Simulation summary

Task: estimate the transition-state theory on rev-vdW-DF2//r2SCAN+rVV10 result for the reaction PhSH → SPh* + H* (by S-H scission, opening one of the surface's Si-N bonds; PhSH = benzenethiol) on amorphous Si3N4 with 4.3×10¹⁴ cm⁻² NH2 and 4.3×10¹⁴ cm⁻² NH (A = 1.16 nm², P = 10 Pa) (remark: this method missed its lab check on sticking probabilities; a lower path may exist; its edge-sharing tetrahedra may be unusually reactive; one patch of a glass that a learned potential made; the slab has a lower form; with estimated vibrations).
Answer: log10 of the surface reaction rate constant relative to the adsorbed state, k in s⁻¹, T = 250 °C 4.8

Task: estimate the transition-state theory on rev-vdW-DF2//r2SCAN+rVV10 result for the reaction tBuCOOH → O2CtBu* + H* (by O-H scission, opening one of the surface's Si-O bonds; tBuCOOH = pivalic acid) on a-SiO2 (4.1 OH/nm²) (A = 1.45 nm², P = 10 Pa) (remark: this method missed its lab check on sticking probabilities; one patch of a glass that a learned potential made; the slab has a lower form; with estimated vibrations).
Answer: log10 of the surface reaction rate constant relative to the adsorbed state, k in s⁻¹, T = 250 °C -1.5

Q: What does transition-state theory on optB88-vdW//r2SCAN+rVV10 give for the reaction [C2H3O2]* + Ru(EtCp)2 → EtCp* + [C2H3O2]Ru(EtCp)* (Ru(EtCp)2 = bis(ethylcyclopentadienyl)ruthenium) at a full inhibitor layer of acetic acid (bound by AcOH + OH* → C2H3O2* + H2O; 6.7 per nm²), less one molecule per cell, on a-HfO2 (6.7 OH/nm²) (A = 1.19 nm², P = 10 Pa) (remark: not checked against measurements; from a constrained structure, not a true saddle; one patch of a glass that a learned potential made; with estimated vibrations)?
A: The log10 of the surface reaction rate constant relative to the adsorbed state, k in s⁻¹, T = 250 °C is -29.5.